Computed values

## Ta2O5 (space group C2/m), -1.5% biaxial strain in the (010) plane
PBEsol results
CBM effective mass: 0.68 m0

## Ti4InN3 (space group P63/mmc)
r2SCAN results
computed E_gap: 0.00 eV

## orthorhombic HfSi2O6 (space group C222), P = 5 GPa
r2SCAN results
remark: doubtful
harmonic mean of the directional hole effective masses: 1.778 m0

## tetragonal VMnPt4Al2 (space group P4mm), applied [100]–[001] shear of +2.25%
PBEsol results
average distance from each atom to its closest neighbor: 2.653 Å
shortest bond length from Mn to its first coordination sphere: 2.648 Å
longest Mn bond length in the first coordination shell: 2.791 Å